Computed values

amorphous SiO2 with 4.1 OH per nm², reaction O-H* + Ru(chd)(CO)3 → O-Ru(CO)3(chd·H)* (Ru(chd)(CO)3 = tricarbonyl(1,3-cyclohexadiene)ruthenium) at a full inhibitor layer of (dimethylamino)trimethylsilane (bound by SiMe3(NMe2) + H* → SiC3H9* + C2H7N; 2.8 per nm²), less one molecule per cell,, 1.45 nm² cell, gas at 10 Pa by transition-state theory on HSE06-D3(BJ)//r2SCAN+rVV10 (remark: not checked against measurements; one patch of a glass that a learned potential made; the slab has a lower form; with estimated vibrations) → log10 of the first-order rate constant for reaction of the adsorbed species, in s⁻¹, at 250 °C -6.7
orthorhombic nickel monosilicide [Pnma] by RPBE (remark: not checked against measurements) → S_F, summed over both spins 24.3 Å⁻², ⟨v_F⟩ 7.00 ×10⁵ m/s, density of states at the Fermi level 0.281 states/(eV atom)
Hf0.5Zr0.5O2/SiO2/Si(001), Zr atom (bonded to 6 O at 2.01 to 2.48 Å; 4.8 Å into the amorphous Hf0.5Zr0.5O2 from the SiO2/Hf0.5Zr0.5O2 interface nearest the channel's upper face) in a stack by PBEsol ΔSCF on HSE06 geometries (remark: atoms' shifts narrowly missed their lab check; one small model of the interface; a final state kept from drawing electrons into an empty level) → ΔE_B(Zr 3d) referenced to the average line position inside the a-Hf0.5Zr0.5O2 layer 0.18 eV, ΔE_B(Zr 3d, initial state) relative to the amorphous Hf0.5Zr0.5O2 interior mean 0.17 eV, screening contribution to the Zr 3d binding energy shift relative to the average in the amorphous Hf0.5Zr0.5O2 interior 0.01 eV
binding of Cl⁻ to [InCl3(H2O)3] in water to give [InCl4(H2O)2]⁻ and H2O by ωB97M-V/SMD//B3LYP-D4 with 12 explicit outer waters (remark: this method missed its lab check; the method's mean absolute error on like measurements is 1.8 log units) → base-10 logarithm of the binding constant K at 25 °C 1.6, standard-state reaction Gibbs free energy (25 °C) -9.2 kJ mol⁻¹
dissociation step *RhCl(CO) → *RhCl + *CO on the (111) facet of Rh by rev-vdW-DF2 (remark: this method puts whole depositions too far uphill) → reaction energy E_rxn, non-interacting separate adsorbates 0.47 eV
HZO [Pc], fluorine-fluorine pair (FO–FO), polar orthorhombic phase, alternating Hf and Zr (001) planes, charge state -2, at the O site coordinated by 2 Zr (2.04–2.16 Å) and 1 Hf (2.13 Å) and the O site coordinated by 2 Zr (2.03–2.16 Å) and 1 Hf (2.13 Å) by r2SCAN → Bader partial charge q on one zirconium atom lying 1.9 Å from the defect center 1.66 e, Bader partial charge q on one hafnium atom lying 2.2 Å from the defect center 2.65 e, Bader partial charge q on one oxygen atom lying 2.3 Å from the defect center -1.31 e, Bader partial charge q on one oxygen atom lying 2.4 Å from the defect center -1.34 e, Bader partial charge q on one oxygen atom lying 2.7 Å from the defect center -1.36 e, Bader partial charge q on one zirconium atom lying 2.7 Å from the defect center 2.08 e
bare, unpassivated amorphous HfO2, surface O atom (bonded to 4 Hf; 2.2 Å below the surface's top heavy atom) by PBEsol ΔSCF on r2SCAN+rVV10 geometries (remark: its lab check passed, but had no case like this; one small patch, and a learned potential made the glass) → O 1s core-electron binding energy (CEBE) relative to vacuum after calibration to a single measured line 536.20 eV, O 1s binding energy shift relative to the substrate peak 0.43 eV
pristine Mo(110), surface Mo atom (bonded to 10 Mo, and to C of the adsorbate; level with the adsorbate-free surface's top heavy atom; one of 2 alike) beside intact adsorbed thiophene, 0.89 nm⁻² coverage by RPBE ΔSCF on r2SCAN+rVV10 geometries (remark: its lab check passed, but had no case like this; at best metastable, as a reacted form is lower) → Fermi-referenced Mo 3d5/2 XPS binding energy calibrated to a single measured peak 227.72 eV, Mo 3d5/2 binding energy shift relative to the substrate peak -0.17 eV
reaction Ti(C6H6)2* → Ti(cyclo[CCHCHCHCHCH])(C6H6)* + H* on Si-terminated C54-TiSi2(111) by rev-vdW-DF2 (remark: this method puts whole depositions too far uphill) → reaction energy E_rxn, non-interacting separate adsorbates -0.52 eV
monoclinic zirconia, chlorine-vacancy pair (ClO–VZr), charge -3, on the O site with 3 Zr at 2.05 to 2.16 Å, atom: O with 2 Zr at 1.92 to 2.00 Å, 2.2 Å from the defect by r2SCAN ΔSCF (remark: such values missed their lab check) → O 1s binding energy shift with respect to the corresponding site in the pristine bulk -1.31 eV, O 1s core-level shift with respect to the site-averaged pristine bulk value -1.53 eV, O 1s initial-state CLS vs. the equivalent site in defect-free bulk -1.19 eV, core-hole screening component of the oxygen 1s XPS chemical shift vs. the same crystallographic site in the defect-free crystal -0.12 eV
D019 MgCd3, at the r2SCAN equilibrium geometry by r2SCAN + Boltzmann transport with a constant relaxation time (remark: this method missed its lab check on Hall coefficients for a constant mean free path) → ordinary Hall coefficient R_0 at 295 K in a weak field parallel to a (negative for electron-like carriers) 1.71 ×10⁻¹⁰ m³/C, initial slope dρ_H/dB of the ordinary Hall resistivity at 295 K for B ∥ c (negative if electron-like) 0.582 ×10⁻¹⁰ m³/C, ordinary ⟨R_H⟩ (295 K, B → 0, orientation average) 1.33 ×10⁻¹⁰ m³/C
dimolybdenum nitride [I41/amd], silicon hopping between interstitial positions by RPBE on r2SCAN geometries (remark: not checked against measurements; the host's order may not be its lowest; the perfect host can distort, which makes this less sure; the ideal crystal is unstable in this method; a lower, rearranged form of the interstitial may be missing; a lower, disordered structure isn't counted) → migration energy in the (001) plane 1.61 eV, migration barrier in all three dimensions 2.05 eV, highest saddle-point energy along the Si diffusion path relative to bulk Si 4.61 eV
N_O in amorphous In-Ga-Zn-O (In:Ga:Zn = 2:1:1), threefold O site in the pristine host, with Ga at 1.87 Å and In at 2.05 and 2.14 Å by HSE06 (relaxed in HSE06) (remark: a learned potential made the glass; not checked against measurements, and a related check on crystals missed; the RPA puts such levels lower in energy; one site in one model) → (+/-) transition level below the conduction band 0.88 eV
clean W(110) vs. a-Si3N4 bearing 4.3 NH2/nm² and 4.3 NH/nm², initial uptake of trichloro(cyclopentadienyl)hafnium with no inhibitor, precursor gas at 10 Pa by transition-state theory on rev-vdW-DF2//r2SCAN+rVV10 (no better than guessing on published processes) (remark: this method missed its lab check on sticking probabilities; first steps on ideal surfaces, not a film's selectivity; one patch of a glass that a learned potential made; the slab has a lower form; this approach missed its lab check on selectivity; uptake on W(110) may be too high) → log10 of the relative uptake rate on W(110) versus Si3N4 at 150 °C 2.1, log10 of the relative uptake rate on W(110) versus Si3N4 at 250 °C 3.0, log10 of the relative uptake rate on W(110) versus Si3N4 at 350 °C 3.7
clean (110)-oriented RuAl surface, surface Al atom (bonded to 6 Ru and 2 Al, and to F of the adsorbate; level with the adsorbate-free surface's top heavy atom; one of 2 alike) beside reacted NF3 (split into N (on Al and Ru) and 3 × F (on Al and Ru)), 1.00 nm⁻² coverage by RPBE ΔSCF on r2SCAN+rVV10 geometries (remark: its lab check passed, but had no case like this; other products may be lower) → Al 2p3/2 binding energy shift relative to the substrate peak 0.63 eV
amorphous In-Ga mixed oxide with a molar In-to-Ga ratio of 3:1, O atom (bonded to 3 In; 3.39 Å from the defect) at interstitial H (charge +1; as a hydroxyl; nearest metals In at 2.5 Å, In at 2.7 Å, In at 2.7 Å, Ga at 2.8 Å and Ga at 2.9 Å) by r2SCAN (remark: such values missed their lab check; a learned potential made the glass; includes a lasting rearrangement of the glass) → NQCC C_Q for ¹⁷O 4.63 MHz, quadrupole asymmetry parameter η 0.32